H_i defect in amorphous In-Ti oxide, cation ratio In:Ti = 5:1, -1 charge, hydroxyl H on an O linked to Ti at 2.12 Å and In at 2.17, 2.20 Å, next O at 1.46 Å from H / DFT (r2SCAN) (remark: a learned potential made the glass; this method's wavenumbers just missed their lab check) / harmonic wavenumber of the O–H stretching mode: 2696 cm-1 / r(O–H): 1.013 Å / Bader charge on H: 0.61 e
H interstitial defect in amorphous InGaZnO4, q = +1, hydroxyl, r(O–Ga) = 1.88 Å, r(O–In) = 2.23 Å, r(H···O) = 1.67 Å for the next-nearest O / DFT (r2SCAN) (remark: a learned potential made the glass; this method's wavenumbers just missed their lab check) / harmonic wavenumber of the O–H stretching mode: 3164 cm-1 / r(O–H): 0.992 Å / Bader charge on H: 0.63 e
amorphous indium tin zinc oxide (In:Sn:Zn = 1:1:1 in atomic ratio) with interstitial hydrogen, defect charge -1, OH group bound through O to Sn, Zn and In at 2.08, 2.19 and 2.40 Å, respectively, next-nearest O at 1.7 Å from H / DFT (r2SCAN) (remark: a learned potential made the glass; this method's wavenumbers just missed their lab check) / harmonic wavenumber of the O–H stretching mode: 3086 cm-1 / r(O–H): 0.998 Å / Bader charge on H: 0.64 e
amorphous indium gallium zinc oxide (In:Ga:Zn = 1:3:2 in atomic ratio) with interstitial hydrogen, q = +1, hydroxyl, r(O–Zn) = 1.95 Å, r(O–In) = 2.10 Å, r(H···O) = 1.8 Å for the next-nearest O / DFT (r2SCAN) (remark: a learned potential made the glass; this method's wavenumbers just missed their lab check) / harmonic wavenumber of the O–H stretching mode: 3362 cm-1 / r(O–H): 0.983 Å / Bader charge on H: 0.61 e